Crystal, System, Method, Remark, Result
reaction of adsorbed TaI5 with adsorbed Al to form adsorbed TaI4 and adsorbed AlI on the Al-terminated (110) facet of Al3Ta, -, rev-vdW-DF2, this method puts whole depositions too far uphill; the surface itself rearranges, energy of reaction with all species adsorbed separately -1.04 eV
amorphous SiO2 with 4.1 OH per nm², "reaction O-H* + O-Si(nPr)(OMe)2* → (O)2Si(nPr)(OMe)* + MeOH (later ligand exchange; following O-H* + Si(nPr)(OMe)3 → O-Si(nPr)(OMe)2* + MeOH; the grafted Si is bonded to one O of the surface), 1.45 nm² cell", r2SCAN+rVV10, not checked against measurements; one patch of a glass that a learned potential made, "ΔE_rxn (separated products) 0.70 eV; reaction energy, final state = products on the surface before desorption 0.35 eV; desorption energy of the volatile product 0.35 eV"